Within r²SCAN, ScYGeSiO7 in No. 1 (remark: doubtful: it includes the strain energy of another functional's geometry) is found to have a mixing enthalpy with respect to Cm Y2GeSiO7 and Cm Sc2GeSiO7 of -4.164 meV atom⁻¹.